At the r²SCAN on r²SCAN+rVV10 geometries level, a C atom (bonded to H, 2 C and Zr; one of 5 alike) of intact adsorbed ZrCp(NMe2)3 on bare Mo(110) (coverage 0.89 per nm²) (remark: the hole is probably overscreened in this small cell; a charge-transfer final state, so the main line may lie higher) shows a Bader charge of C (with the core hole, counting its charge) of -1.28 e and an adsorbate's gain of Bader electrons with the core hole (which overstates the charge transfer) of 0.84.
At the r²SCAN on r²SCAN+rVV10 geometries level, a C atom (in C2H6Al; bonded to 3 H and Al; one of 2 alike) of the adsorbed product of the step O-H* + AlMe3 → O-AlMe2* + CH4 on amorphous InGaZnO4 bearing 6.9 OH groups per square nanometer (surface coverage 0.86 nm⁻²) (remark: one small patch, and a learned potential made the glass; the surface is metastable, as it has a lower form; the product may have lower forms) shows a Bader charge of C (ground state) of -0.74 e, a Bader charge of C (with the core hole, counting its charge) of -1.32 e, an adsorbate's gain of Bader electrons with the core hole (which overstates the charge transfer) of 0.10 and a range of the initial-state C 1s shifts over the like atoms (highest less lowest) of 0.14 eV.
According to r²SCAN on r²SCAN+rVV10 geometries, a C atom (in C7H12HfNS; bonded to 3 H and N; one of 2 alike) of the adsorbed product of the step O-Hf(C5H5)(NMe2)2* + H2S → O-Hf(C5H5)(NMe2)(SH)* + HNMe2 (earlier: HfCp(NMe2)3 binds at O-H and loses NMe2 as HNMe2) on OH-terminated α-cristobalite SiO2(101) bearing 4.9 single Si–OH groups per square nanometer (surface coverage 0.61 nm⁻²) (remark: the product may have lower forms) has a Bader charge of C (ground state) of 0.34 e, a Bader charge of C (with the core hole, counting its charge) of -0.74 e, an adsorbate's gain of Bader electrons with the core hole (which overstates the charge transfer) of 0.09 and a range of the initial-state C 1s shifts over the like atoms (highest less lowest) of 0.08 eV.
According to r2SCAN, a boron-on-silicon substitution adjacent to a hydrogen interstitial defect in 4H-SiC (space group P63mc, hexagonal) (4H polytype, charge 0, on the Si site with 4 C at 1.89 to 1.90 Å, atom: C with 1 H at 1.09 Å and 3 Si at 1.86 Å, 1.1 Å from the defect) has a Bader charge of C (ground state) of -2.03 e and a change in the Bader charge of C (from the perfect crystal) of 0.70 e.
At the r²SCAN on r²SCAN+rVV10 geometries level, a C atom (bonded to 2 H and 2 C) of intact adsorbed CpH on bare Ir(111) slab (surface coverage 0.98 nm⁻²) shows a Bader charge of C (ground state) of 0.02 e, a Bader charge of C (with the core hole, counting its charge) of -1.09 e and an adsorbate's gain of Bader electrons with the core hole (which overstates the charge transfer) of 0.67.
At the r²SCAN on r²SCAN+rVV10 geometries level, a C atom (in C8H12Pt; bonded to 3 H and Pt) of reacted Pt(MeCp)Me3 (split into C8H12Pt (on Al and Ru), CH3 (on Al and Ru) and H (on Ru)) on bare RuAl(110) surface (surface coverage 1.00 nm⁻²) (remark: other products may be lower) shows a Bader charge of C (ground state) of -0.14 e, a Bader charge of C (with the core hole, counting its charge) of -1.07 e and an adsorbate's gain of Bader electrons with the core hole (which overstates the charge transfer) of 0.86.
At the r²SCAN on r²SCAN+rVV10 geometries level, a C atom (in C6MoO6; bonded to O and Mo; 4.0 Å above the adsorbate-free surface's top heavy atom) of reacted Mo(CO)6 (turned into C6H2MoNO6 (with NH2 from the slab, on Si)) on amorphous Si3N4 with areal densities of 4.3 × 10¹⁴ NH2/cm² and 4.3 × 10¹⁴ NH/cm² (surface coverage 0.86 nm⁻²) (remark: one small patch, and a learned potential made the glass; the surface is metastable, as it has a lower form; other products may be lower) shows a Bader charge of C (ground state) of 0.85 e, a Bader charge of C (with the core hole, counting its charge) of 0.31 e and an adsorbate's gain of Bader electrons with the core hole (which overstates the charge transfer) of 0.14.
According to r²SCAN on r²SCAN+rVV10 geometries, a C atom (bonded to 3 H and N; one of 2 alike) of intact adsorbed SiMe3(NMe2) on bare TiN(100) surface (surface coverage 0.86 nm⁻²) (remark: the hole is probably overscreened in this small cell) has a Bader charge of C (with the core hole, counting its charge) of -0.84 e and an adsorbate's gain of Bader electrons with the core hole (which overstates the charge transfer) of 0.57.
At the r²SCAN on r²SCAN+rVV10 geometries level, a C atom (in C12H14Hf; bonded to 3 C and Hf; C-C 1.41 to 1.49 Å, C-Hf 2.61 Å) of the adsorbed product of the step O-H* + O-Hf(MeCp)2(OMe)* → (O)2Hf(MeCp)2* + MeOH (earlier: Hf(MeCp)2Me(OMe) binds at O-H and loses Me as CH4) on hydroxylated monoclinic HfO2(-111), with 2.3 terminal OH and 2.3 bridging OH per nm² (coverage 0.76 per nm²) (remark: the product may have lower forms) shows a Bader charge of C (ground state) of -0.20 e, a Bader charge of C (with the core hole, counting its charge) of -1.23 e and an adsorbate's gain of Bader electrons with the core hole (which overstates the charge transfer) of 0.18.
At the r²SCAN on r²SCAN+rVV10 geometries level, a C atom (bonded to 2 H, N and C; one of 2 alike) of intact adsorbed SiMe3(NEt2) on bare Ru(0001) slab (surface coverage 0.99 nm⁻²) shows a Bader charge of C (ground state) of 0.35 e, a Bader charge of C (with the core hole, counting its charge) of -0.77 e, an adsorbate's gain of Bader electrons with the core hole (which overstates the charge transfer) of 0.47 and a range of the initial-state C 1s shifts over the like atoms (highest less lowest) of 0.20 eV.
According to r²SCAN on r²SCAN+rVV10 geometries, a surface C atom (bonded to 3 H, and to B of the adsorbate; 2.7 Å above the adsorbate-free surface's top heavy atom) beside reacted BF3 (split into CH3BF2 (with CH3 from the slab, with no bond to the surface) and F (on Si)) on silicon (111) surface with one CH3 bonded to every outermost atom (surface coverage 0.87 nm⁻²) (remark: other products may be lower) has a Bader charge of C (ground state) of -0.70 e and a Bader charge of C (with the core hole, counting its charge) of -1.43 e.
At the r²SCAN on r²SCAN+rVV10 geometries level, a C atom (bonded to 2 F and C, and to Al of the surface) of intact adsorbed hexafluorobutadiene on bare α-Al2O3(0001) (coverage 0.73 per nm²) shows a Bader charge of C (ground state) of 0.78 e, a Bader charge of C (with the core hole, counting its charge) of 0.13 e and an adsorbate's gain of Bader electrons with the core hole (which overstates the charge transfer) of 0.20.
According to r²SCAN on r²SCAN+rVV10 geometries, a C atom (bonded to 3 H and C) of intact adsorbed EtOH on hydroxylated (0001) surface of wurtzite ZnO with 5.6 bridging OH groups per nm² (surface coverage 0.92 nm⁻²) (remark: the slab has an unscreened polarization field; at best metastable, as a reacted form is lower; a bond of the surface opens) has a Bader charge of C (ground state) of 0.01 e, a Bader charge of C (with the core hole, counting its charge) of -1.11 e and an adsorbate's gain of Bader electrons with the core hole (which overstates the charge transfer) of 0.12.
At the r²SCAN on r²SCAN+rVV10 geometries level, a C atom (bonded to 3 H and C; C-C 1.53 Å; one of 2 alike) of gaseous 1,3-diisopropyltriazene (Htriaz) (isolated molecular species) shows a Bader charge of C (ground state) of 0.00 e, a Bader charge of C (with the core hole, counting its charge) of -1.11 e and a range of the initial-state C 1s shifts over the like atoms (highest less lowest) of 0.13 eV.
According to r²SCAN on r²SCAN+rVV10 geometries, a C atom (in C3H9Si; bonded to 3 H and Si; one of 3 alike) of the adsorbed product of the step Si-H* + SiMe3(NMe2) → Si-SiMe3* + HNMe2 on (2×1)-reconstructed Si0.5Ge0.5(100) with each dimer atom capped by a single H (surface coverage 0.82 nm⁻²) (remark: one random arrangement of the alloy; the product may have lower forms) has a Bader charge of C (ground state) of -0.74 e, a Bader charge of C (with the core hole, counting its charge) of -1.40 e, an adsorbate's gain of Bader electrons with the core hole (which overstates the charge transfer) of 0.56 and a range of the initial-state C 1s shifts over the like atoms (highest less lowest) of 0.08 eV.
At the r²SCAN on r²SCAN+rVV10 geometries level, a C atom (bonded to H and 2 C; the highest in binding energy of 3 such; one of 2 alike) of gaseous toluene (isolated molecule) shows a Bader charge of C (ground state) of 0.00 e and a Bader charge of C (with the core hole, counting its charge) of -1.21 e.
At the r²SCAN on r²SCAN+rVV10 geometries level, a C atom (in C2H6N; bonded to 3 H and N; one of 2 alike) of the adsorbed product of the step SiMe3* → SiMe2* + Me* (earlier: SiMe3(NMe2) dissociates at its bond to NMe2) on bare Al(111) slab (surface coverage 0.91 nm⁻²) (remark: the product may have lower forms) shows a Bader charge of C (ground state) of 0.30 e, a Bader charge of C (with the core hole, counting its charge) of -0.81 e and an adsorbate's gain of Bader electrons with the core hole (which overstates the charge transfer) of 0.42.
According to r2SCAN, C_i diffusion in hexagonal TaN (space group P-6m2, hexagonal) (in its stable configuration C displaces N and occupies its site, at the highest-energy transition state for 3D diffusion, C coordinated by 3 Ta and 3 N) has a Bader charge of C of -1.13 e and a Bader volume of C of 8.0 Å³.
According to r²SCAN on r²SCAN+rVV10 geometries, a C atom (bonded to 2 C and O, and to Si of the surface) of intact adsorbed acetylacetone (enol) on clean NiSi(010) slab (Miller indices referred to the Pnma cell with b shortest) (surface coverage 0.89 nm⁻²) (remark: the thin slab distorts; the surface is metastable, as it has a lower form) has a Bader charge of C (ground state) of -0.15 e, a Bader charge of C (with the core hole, counting its charge) of -0.84 e and an adsorbate's gain of Bader electrons with the core hole (which overstates the charge transfer) of 0.62.
At the r²SCAN on r²SCAN+rVV10 geometries level, a C atom (bonded to 2 H, C and S) of intact adsorbed EtSH on bare Rh(111) slab (surface coverage 1.01 nm⁻²) (remark: at best metastable, as a reacted form is lower) shows a Bader charge of C (ground state) of -0.12 e, a Bader charge of C (with the core hole, counting its charge) of -1.10 e and an adsorbate's gain of Bader electrons with the core hole (which overstates the charge transfer) of 0.67.
At the r²SCAN on r²SCAN+rVV10 geometries level, a C atom (bonded to O and W; one of 4 alike) of intact adsorbed W(CO)6 on bare NiAl(110) surface (surface coverage 1.08 nm⁻²) (remark: at best metastable, as a reacted form is lower) shows a Bader charge of C (ground state) of 0.80 e, a Bader charge of C (with the core hole, counting its charge) of 0.15 e, an adsorbate's gain of Bader electrons with the core hole (which overstates the charge transfer) of 0.99 and a range of the initial-state C 1s shifts over the like atoms (highest less lowest) of 0.15 eV.
According to r²SCAN on r²SCAN+rVV10 geometries, a C atom (in C4H12HfN2; bonded to 3 H and N; one of 4 alike) of the adsorbed product of the step O-H* + O-Hf(NMe2)3* → (O)2Hf(NMe2)2* + HNMe2 (earlier: Hf(NMe2)4 binds at O-H and loses NMe2 as HNMe2) on (0001) face of hexagonal-phase La2O3 after hydroxylation, with OH at an areal density of 10.0 nm⁻² (surface coverage 0.83 nm⁻²) (remark: one of several forms of this termination; the surface is metastable, as it has a lower form; the product may have lower forms) has a Bader charge of C (ground state) of 0.47 e and a range of the initial-state C 1s shifts over the like atoms (highest less lowest) of 0.18 eV.
At the r²SCAN (VASP) level, carbon replacing arsenic at the intrinsic stacking fault on the (111) plane in cubic InAs (space group F-43m, cubic) (net charge -1 e) shows a Bader charge of C (on the site nearest the fault plane) of -1.2 e, a shortest C-In distance (on the site nearest the fault plane) of 2.256 Å, a displacement of C off its site (on the site nearest the fault plane) of 0.00 Å, a Bader charge of C (far from the fault) of -1.1 e, a shortest C-In distance (far from the fault) of 2.255 Å and a displacement of C off its site (far from the fault) of 0.01 Å.
According to r²SCAN on r²SCAN+rVV10 geometries, a C atom (bonded to 2 O and C, and to W of the surface) of intact adsorbed acetic acid on bare W(110) slab (surface coverage 0.88 nm⁻²) (remark: at best metastable, as a reacted form is lower) has a Bader charge of C (ground state) of 0.58 e, a Bader charge of C (with the core hole, counting its charge) of -0.17 e and an adsorbate's gain of Bader electrons with the core hole (which overstates the charge transfer) of 0.67.
At the r²SCAN on r²SCAN+rVV10 geometries level, a C atom (bonded to H, 2 C and Zr; one of 5 alike) of intact adsorbed ZrCp(NMe2)3 on bare MgO(100) (coverage 0.71 per nm²) (remark: a bond of the surface opens) shows a Bader charge of C (ground state) of -0.10 e, a Bader charge of C (with the core hole, counting its charge) of -1.23 e, an adsorbate's gain of Bader electrons with the core hole (which overstates the charge transfer) of 0.15 and a range of the initial-state C 1s shifts over the like atoms (highest less lowest) of 0.12 eV.